DFT results

adsorbed acetic acid on the bare (111) surface of aluminum, molecularly adsorbed at 0.91 per nm² | r²SCAN+rVV10 (remark: some Bader basins are ill defined) | adsorbate charge state from Bader charge analysis (net charge, electron gain negative) -1.67 e